DFT results

L12 TiZn3 in No. 221 by PBE → average DOS within approximately ±0.2 eV of the Fermi level 0.808 states/eV per atom, mean carrier speed at the Fermi energy 3.543 10⁵ m/s, G_VRH 44.26 GPa, isotropic Young's modulus in the Voigt–Reuss–Hill (VRH) scheme 115.7 GPa, elastic stiffness c11 126.2 GPa, elastic stiffness c12 86.52 GPa
CoAl3 in P4/mmm, -1.2% uniaxial strain along [100] by PBE → average DOS within approximately ±0.2 eV of the Fermi level 0.441 states/eV per atom, mean carrier speed at the Fermi energy 5.832 10⁵ m/s, strain energy 1.256 meV/atom, stress along the uniaxial loading direction (positive for tension) -2.387 GPa